Crystal  Space group  Functional  Remark  Result
trigonal Li2PbCl6  No. 149  DFT-HSE06  -  computed band gap 2.29 eV
monoclinic LiTlCl4  No. 14  DFT-HSE06  -  computed band gap 3.00 eV
orthorhombic La3Cu4Zn4  No. 71  DFT-r2SCAN  -  formation enthalpy -0.25 eV atom⁻¹
TbNiBC  P4/nmm  DFT-r2SCAN  4f moments left out  net spin moment 0.00 μB per atom
monoclinic YZrSi2  No. 11  DFT-r2SCAN  -  V/N 19.6 Å3/atom
tetragonal LaPdBi2  No. 129  DFT-r2SCAN  -  formation enthalpy -0.80 eV atom⁻¹
tetragonal Cs2PdI4  No. 123  DFT-HSE06  -  computed Eg (direct) 2.27 eV
tetragonal SrAl2Te4(1 0 0) slab  No. 97  r2SCAN+rVV10  -  specific surface energy 0.30 J m⁻²
cubic silver tetraiodozincate  No. 227  DFT-r2SCAN  -  net spin moment 0.00 μB per atom
trigonal cadmium metaarsenate  No. 162  G0W0@r2SCAN  -  one-shot GW band gap 4.92 eV
orthorhombic SbO(AsO4)  No. 19  DFT-HSE06  -  computed band gap 4.09 eV
K2NiF4-type Eu2TiO4  -  DFT-r2SCAN  -  formation enthalpy -3.36 eV atom⁻¹
hexagonal LiTm2AsS2  No. 194  DFT-r2SCAN  -  ρ 6.32 g/cm3; E_hull (compound itself excluded from the hull) 49 meV/atom
tetragonal BaGa2Si2(0 0 1) slab  No. 139  DFT-r2SCAN  -  specific surface energy 0.47 J m⁻²
trigonal Ba4Al5  No. 164  DFT-r2SCAN  -  V/N 31.9 Å3/atom
trigonal HgAs2O6  No. 162  DFT-HSE06  -  computed Eg (direct) 3.52 eV